According to rev-vdW-DF2, Pt(MeCp)Me3 adsorbed on bare Al(111) (coverage 0.91 per nm², intact) (remark: the same calculation in r2SCAN+rVV10 missed its lab check; at best metastable, as a reacted form is lower in r2SCAN+rVV10) has an adsorption energy, negative when adsorption is favourable of -0.61 eV.
At the LDA level, a parallel MoSi₂N₄ bilayer in the intermediate stacking midway from AbBcBbA BcCaCcB to AbBcBbA CaAbAaC (with -2% biaxial strain applied, stacking notation starts at the bottom, capitals mark anions) (remark: not checked against measurements) shows a ΔE relative to AbBcBbA BcCaCcB stacking of 7.90 meV per unit cell and a spacing of the atomic planes bounding the van der Waals gap of 3.103 angstrom.
At the r²SCAN level, substitutional Si on the Ga site paired with a vacant As site in CuAu-I ordered InGaAs₂ (P4̄m2, No. 115) (In and Ga in alternate (001) planes (the real alloy is mostly random), charge 0, Cs symmetry, local vibrational mode: the 2nd highest of 3) shows a KE(defect Si)/KE(mode) of 0.70, a proportion of the vibrational mode's kinetic energy carried by an As neighbour 2.48 Å away from the Si of the defect (greater share of 2 such neighbours) of 0.13, a fractional contribution to the mode's kinetic energy from the smaller contributor of 2 arsenic atoms 2.48 Å from the defect's silicon of 0.13 and an angle between the c axis and the displacement of the defect Si atom of 89 degrees.
According to spin-polarized r2SCAN+rVV10 on geometries relaxed without spin, a polar Pca2_1 HfO₂(001) slab between the Ti faces of two TiN(111) electrodes shorted together (8 cation planes thick, rock-salt TiN strained to fit the film, abrupt single-domain model, polarization counted from cubic fluorite, with 1 O added for each outermost cation at its top interface, polarized away from the top interface) (remark: not checked against measurements; includes any change in the interface's reconstruction) has a formation energy of the O-rich interface from the stoichiometric one, referenced to O₂ at 0 K without correction of -5.26 eV per O added.
At the HISS level, a Si dangling bond (backed by two Ge and one O) near the interface of HfO2/SiO2 on Si0.75Ge0.25(001) strained to Si (0.4 Å into the Si0.75Ge0.25 from interface 4, the lower (001) face of Si0.75Ge0.25 against SiO2, total charge 0, reaction: Si• + HF → Si-F + H) (remark: one path at one site in one model; an end point may not be fully relaxed; not checked against measurements) shows a reaction energy for infinitely separated reactants and products of -0.41 eV.
According to r2SCAN + harmonic transition-state theory, Si dangling bond with two Si and one O back bonds near the Si(001)/Al₂O₃ interface (0.6 Å into the Si from interface 2, the lower (001) face of Si against Al2O3, total charge 0, reaction: Si-H → H in one of that atom's back bonds) (remark: one path at one site in one model; only H's modes are counted, with one too many at the saddle; no tunnelling; the same calculation in HSE06 missed its lab check) has a forward-rate isotope ratio, H over D, at T = 125 °C of 1.3 and a forward-rate isotope ratio, H over D, at T = 400 °C of 1.1.
According to r²SCAN, a Zn atom (bonded to 4 O; 3.42 Å from the defect) at interstitial H (charge -1; as H on metal; nearest metals Ga at 1.5 Å, Zn at 2.8 Å, Zn at 2.9 Å, Ga at 3.1 Å and Ga at 3.2 Å) in amorphous Ga-Zn mixed oxide with a molar Ga-to-Zn ratio of 1:1 (remark: such values missed their lab check; a learned potential made the glass; usually not the lowest form at this charge; the sign means little, as η is near 1) has a C_Q (e²qQ/h) of ⁶⁷Zn of 13.8 MHz and a quadrupolar asymmetry parameter ηQ of 0.99.
At the r2SCAN+rVV10 level, Sr and Si co-doped wurtzite AlN (4.17% and 4.17% of cation sites, respectively) (zero stress, single Al₄₄Sr₂Si₂N₄₈ SQS, homogeneous polarization switching via the nonpolar h-BN-like phase) shows an anion switching displacement relative to the cations (mean) of 1.189 angstrom and an effective anion charge averaged over the switching path of -2.97 e.
At the ωB97M-V//r2SCAN+rVV10 level, the ligand transfer F* + HCOOH → HCOO* + HF, which hands HCOO to a top Zr atom (originally bonded to 6 F) on (100) face of β-ZrF₄ (surface unit cell of 1.54 nm²) (remark: not checked against measurements) shows a reactant adsorption energy before reaction (negative means binding) of -1.58 eV, a ΔE from separated reactants to adsorbed products, prior to desorption of -0.31 eV and a reaction energy ΔE = E(separated products) − E(separated reactants), lowest-energy surface structure found of -0.54 eV.
According to PBEsol on r2SCAN geometries, an extra Ag atom in H-free amorphous silicon oxycarbide with 9% C (averaged over cells with only the lowest-energy site of each counted) (remark: not checked against measurements; the glass is a bond-switching model) has an E(+/-) - E_VBM of 2.83 eV.
According to r2SCAN+rVV10, one Cl2 molecule in methyl-terminated OSG (SiCOH) with Me/Si = 1.0 (Si₂₂C₂₂O₃₃H₆₆ cell) (diffusion bottleneck in a single cell, its center 2.22 Å from the closest atom of the guest-free glass, closest contact d(Cl–H) = 2.73 Å) (remark: not checked against measurements; the glass is a bond-switching model; for the intact gas, which may also react with the glass; what the saddle joins is unconfirmed; the barrier is only a lower bound for its path; a lower path may be missing) has a permeation barrier (highest point on the lowest-barrier path through the glass, relative to the free gas) of 0.06 eV, a diffusion activation energy ED (maximum along the most favourable pathway through the glass, measured from the most stable site) of 0.43 eV and a zero-point vibrational energy correction to the permeation barrier height of 0.02 eV.
At the ωB97M-V//ωB97X-D3(BJ) level, the abstraction reaction Ti(CH₃)Cl₃ + SiH₃ → Ti(CH₃)Cl₂ + SiH₃Cl in the gas phase (remark: this method missed its lab check on transition metals' reaction enthalpies) shows a ΔHr(T = 298 K) of -73.2 kJ/mol, a reaction free energy ΔG at 100 °C and 1 bar of -81.4 kJ/mol, a reaction free energy ΔG at 200 °C and 1 bar of -82.8 kJ/mol, a reaction free energy ΔG at 300 °C and 1 bar of -84.1 kJ/mol and a reaction free energy ΔG at 400 °C and 1 bar of -85.2 kJ/mol.